First-principles data

crystal	symmetry	method	result
rhombohedral Y4NiRh2	R-3m, No. 166	r2SCAN meta-GGA	real part of the relative permittivity at 633 nm -3.6; imaginary part of the relative permittivity at 633 nm 14
tetragonal La2Rh4SnP3	P-4m2, No. 115	r2SCAN meta-GGA	worst-axis ρ0λ 21.0 ×10⁻¹⁶ Ω m²
Nb5Mo4Cr	P4/mmm	r2SCAN meta-GGA	mean atoms-in-molecules (AIM) charge on Nb 0.53 e; mean atoms-in-molecules (AIM) charge on Mo -0.59 e; mean atoms-in-molecules (AIM) charge on Cr -0.29 e
orthorhombic K2PuF6	Immm, No. 71	r2SCAN meta-GGA	effective hole mass parallel to b 12 m_e; effective mass of holes in the a direction 26 m_e
Cs3Tl3CdCl8	R-3m	r2SCAN+rVV10	electron effective mass in the ab plane 0.67 m_e; c-axis electron effective mass 1.0 m_e
monoclinic C18H13Br2Cl	C2, No. 5	r2SCAN+rVV10	occupied Cl 3p band centre relative to the VBM -3.33 eV
hexagonal Hf4InGaN2	P-6m2, No. 187	r2SCAN meta-GGA	E_form -1.2 eV per atom
tetragonal MnCo2PtN	P4/mmm, No. 123	r2SCAN meta-GGA	average volume of manganese atoms by Bader partitioning 9.1 Å³; average volume of cobalt atoms by Bader partitioning 9.7 Å³; average volume of platinum atoms by Bader partitioning 20.0 Å³; average volume of nitrogen atoms by Bader partitioning 8.4 Å³
orthorhombic Na3MnAs2	Ibam, No. 72	r2SCAN meta-GGA	modulus of rigidity 10.8 GPa; Young's modulus (Y) 27.8 GPa; Poisson's ratio 0.29; density 3.17 g cm⁻³; bulk modulus under hydrostatic loading 17.6 GPa; universal anisotropic index 3.2
cubic W12SiB6	Im-3, No. 204	r2SCAN meta-GGA	interband contribution to ε2 at 3 eV 19; interband contribution to ε2 at 5 eV 15
orthorhombic Sr5Ga6	Cmmm, No. 65	r2SCAN meta-GGA	number of electrons in occupied 4s states per Ga atom 1.3; centre of gravity of the occupied Ga 4s states with respect to the Fermi energy -5.99 eV; number of electrons in occupied 4p states per Ga atom 2.8; centre of gravity of the occupied Ga 4p states with respect to the Fermi energy -1.63 eV
C12H16O2	P21/c	r2SCAN+rVV10 shifted to the HSE06 gap	E_onset (direct absorption, α = 1/μm) 5.20 eV; theoretical blueshift of the absorption onset from the bandgap 0.17 eV; E_onset (direct absorption, α = 10/μm) 6.76 eV; α_direct at λ = 589 nm 0.00 per μm; theoretical maximum power conversion efficiency of a 0.5 μm thick solar cell from direct absorption 0.0 %